Calculated properties

formula & symmetry & functional & result \\
\hline
monoclinic La₆Ti₂O₅S₈ & No. 11 & r²SCAN shifted to the HSE06 gap & refractive index at 589 nm (along b) 2.63; refractive index at 589 nm (at 22° from a) 2.65; refractive index at 589 nm (at 15° from c) 2.71 \\
Ra2HgF6 & Immm & r²SCAN shifted to the HSE06 gap & refractive index at 589 nm (along a) 1.62; refractive index at 589 nm (along b) 1.61; refractive index at 589 nm (along c) 1.62 \\
BaSrCu2O4 & Amm2 & r²SCAN shifted to the HSE06 gap & refractive index at 589 nm (along a) 3.02; refractive index at 589 nm (along b) 1.86; refractive index at 589 nm (along c) 2.07 \\
monoclinic Lu₆Si₄O₁₇ & No. 13 & r²SCAN shifted to the HSE06 gap & refractive index at 589 nm (nearly perpendicular to the bc plane) 1.78; refractive index at 589 nm (along b) 1.79; refractive index at 589 nm (at 10° from c) 1.80 \\